Calculated properties

DFT-LDA gives Pb7SnSe8 [Fm-3m] (remark: doubtful: it includes the strain energy of another functional's geometry) an energy of formation of -0.49 eV/atom. LAK predicts that C₆H₈Cl₂N₂Pd [P2/c] has a mean electron mass of 1.66 m_e. HSE06 hybrid DFT gives ordered Rb₀.₅K₀.₅CuC₂ [P4̄m2] (at 6 GPa) a volume of 19.2 Å³/atom. MS-PBEl gives Al3 As1 B4 N6 [R3m] an energy of formation of -0.65 eV/atom.